* Ba3Sc2S6 (I4/mmm): r2SCAN+rVV10 and r2SCAN wavenumber ν̃ of the most intense IR line 337 cm-1, intensity of the strongest IR band 2579 km/mol, total infrared absorption intensity 6258 km/mol, highest polar LO phonon frequency 426 cm-1
* Ba3CrO6 (Cmc21): r²SCAN wavenumber ν̃ of the most intense IR line 302 cm-1, intensity of the strongest IR band 1232 km/mol, total infrared absorption intensity 5783 km/mol, highest polar LO phonon frequency 931 cm-1
* TmVO4 (I41/amd): r²SCAN wavenumber ν̃ of the most intense IR line 800 cm-1, intensity of the strongest IR band 2808 km/mol, total infrared absorption intensity 5513 km/mol, highest polar LO phonon frequency 976 cm-1
* szmikite (MnSO4·H2O): r2SCAN+U and HSE06 wavenumber ν̃ of the most intense IR line 3352 cm-1, intensity of the strongest IR band 2448 km/mol, total infrared absorption intensity 7714 km/mol, highest polar LO phonon frequency 3426 cm-1
* BiGaTeO6 (P-31c): r²SCAN wavenumber ν̃ of the most intense IR line 374 cm-1, intensity of the strongest IR band 1981 km/mol, total infrared absorption intensity 8574 km/mol, highest polar LO phonon frequency 715 cm-1
* BaZnSnF6 (P3): r²SCAN wavenumber ν̃ of the most intense IR line 61 cm-1, intensity of the strongest IR band 763 km/mol, total infrared absorption intensity 2392 km/mol, highest polar LO phonon frequency 471 cm-1
* BaLa2PdO5 (P4/mbm): r²SCAN wavenumber ν̃ of the most intense IR line 548 cm-1, intensity of the strongest IR band 1612 km/mol, total infrared absorption intensity 7591 km/mol, highest polar LO phonon frequency 660 cm-1
* LiZnPO4·H2O (Pna21): r²SCAN wavenumber ν̃ of the most intense IR line 1040 cm-1, intensity of the strongest IR band 907 km/mol, total infrared absorption intensity 5901 km/mol, highest polar LO phonon frequency 3662 cm-1